Computed values

MS-B86bl gives AlTi₂N MAX phase (+0.5% biaxial strain parallel to (0001)) a density of states within about 0.2 eV of the Fermi energy of 0.447 states/eV per atom, a strain energy of 0.642 meV atom⁻¹ and an average in-plane stress (σ_xx + σ_yy)/2 (tensile > 0) of 1.646 GPa. r²SCAN+SOC predicts that WTaN₂ (space group Cmc2₁) has a density of states within about 0.2 eV of the Fermi energy of 0.402 states/eV per atom. r²SCAN+SOC predicts that Pt₃Rh (space group P4/mmm) has a density of states within about 0.2 eV of the Fermi energy of 1.694 states/eV per atom. PBEsol predicts that Y₂B (space group R3̄m) has a density of states within about 0.2 eV of the Fermi energy of 1.764 states/eV per atom and an average v_F of 1.792 10⁵ m/s. WC gives InZnMg₂ (space group Cmmm) (in the Mg₂AuIn lattice) a density of states within about 0.2 eV of the Fermi energy of 0.396 states/eV per atom. HSE06 predicts that TiVTaC3 (space group Imm2) has a density of states within about 0.2 eV of the Fermi energy of 0.282 states/eV per atom. TM gives Mo₃ZrCN₃ (space group Amm2) a density of states within about 0.2 eV of the Fermi energy of 0.505 states/eV per atom. rVV10 gives AlAuLaSi₂ (space group I4mm) a density of states within about 0.2 eV of the Fermi energy of 0.281 states/eV per atom. PBEsol gives Sn₂Zn₂Mg₄CaSr (space group Amm2) a density of states within about 0.2 eV of the Fermi energy of 0.394 states/eV per atom, a G_Hill of 25.95 GPa, a Hill Young's modulus E_H of 64.87 GPa, a Hill-averaged Poisson ratio of 0.250, a polycrystalline longitudinal elastic wave velocity v_l of 4.404 km/s and an aggregate shear-wave velocity V_S of 2.542 km/s. r2SCAN gives β-Ni₄Mo (-1.5% biaxial strain parallel to (001)) a density of states within about 0.2 eV of the Fermi energy of 1.014 states/eV per atom, a strain energy of 4.743 meV atom⁻¹ and an average in-plane stress (σ_xx + σ_yy)/2 (tensile > 0) of -4.415 GPa. HSE06 gives PdCu (space group R-3m) a density of states within about 0.2 eV of the Fermi energy of 0.321 states/eV per atom and an average v_F of 8.460 10⁵ m/s. LDA gives Au₃Hf₂Mg (space group P4/mmm) a density of states within about 0.2 eV of the Fermi energy of 0.779 states/eV per atom. PBEsol gives Au₄ScY (space group C2/m) a density of states within about 0.2 eV of the Fermi energy of 0.360 states/eV per atom, a G_Hill of 49.55 GPa, a Hill Young's modulus E_H of 131.4 GPa, a Hill-averaged Poisson ratio of 0.325, a polycrystalline longitudinal elastic wave velocity v_l of 3.780 km/s and an aggregate shear-wave velocity V_S of 1.923 km/s. PBEsol predicts that YNiAl (space group P-62m) has a density of states within about 0.2 eV of the Fermi energy of 0.789 states/eV per atom. PBEsol predicts that VB (space group I4₁/amd) has a density of states within about 0.2 eV of the Fermi energy of 0.334 states/eV per atom. rSCAN predicts that rock-salt ZrC (space group Fm-3m) (+2% uniaxial strain along [111], other dimensions held) has a density of states within about 0.2 eV of the Fermi energy of 0.136 states/eV per atom, a strain energy of 7.190 meV atom⁻¹ and a longitudinal stress in uniaxial tension (+) or compression (−) of 8.831 GPa. r2SCAN predicts that ZrAg2 (space group I4/mmm) has a density of states within about 0.2 eV of the Fermi energy of 0.534 states/eV per atom, an average v_F of 2.608 10⁵ m/s, an intraband plasma frequency ω_p (isotropic average) of 2.300 eV, an in-plane Drude plasma frequency of 2.551 eV, a ħω_p,c of 1.687 eV and a ρ × λ (directional average) of 29.91 10⁻¹⁶ Ω m². LDA gives TaHfSi (space group Ima2) (in the HfZrSi lattice) a density of states within about 0.2 eV of the Fermi energy of 0.612 states/eV per atom. LDA (VWN) predicts that AuSn2 (space group Pnnm) (+4.5% biaxial strain in the (010) plane, other dimensions held) has a density of states within about 0.2 eV of the Fermi energy of 0.503 states/eV per atom. rMS-RPBEl gives Al₄N₃As (space group Pmm2) a density of states within about 0.2 eV of the Fermi energy of 0.096 states/eV per atom. r2SCAN gives ZnCuGe (space group F4̄3m) a density of states within about 0.2 eV of the Fermi energy of 0.289 states/eV per atom, an average v_F of 11.28 10⁵ m/s, an intraband plasma frequency ω_p (isotropic average) of 8.124 eV and a ρ × λ (directional average) of 8.968 10⁻¹⁶ Ω m². BEEF-vdW gives AgNiSc₂ (space group P4/mmm) a density of states within about 0.2 eV of the Fermi energy of 0.833 states/eV per atom and an average v_F of 3.941 10⁵ m/s. r²SCAN-L gives SnV₂ (space group I4/mmm) (P = 3 GPa) a density of states within about 0.2 eV of the Fermi energy of 0.673 states/eV per atom and an average v_F of 3.181 10⁵ m/s. r2SCAN gives PtCu2Al (space group P2/m) a density of states within about 0.2 eV of the Fermi energy of 0.320 states/eV per atom, an average v_F of 6.890 10⁵ m/s, an intraband plasma frequency ω_p (isotropic average) of 6.298 eV and a ρ × λ (directional average) of 10.86 10⁻¹⁶ Ω m².